formula, method, cell volume per atom [Å3/atom]
4H-SnS2, r2SCAN+rVV10, 23.0